Compound, Case, Theory, Remark, Quadrupole coupling C_Q of ¹⁷O [MHz]
low-density amorphous structure of InGaZnO4 at 4.75 grams per cubic centimetre, "O atom (bonded to 1 In and 2 Zn; 3.30 Å from the defect) at an O vacancy (charge 0; the missing O was bonded to 3 In and 1 Ga; nearest metals In at 1.6 Å, In at 2.2 Å, In at 2.5 Å, Ga at 2.6 Å and Zn at 3.4 Å)", LAK on r²SCAN geometries, such values missed their lab check; a learned potential made the glass, 4.49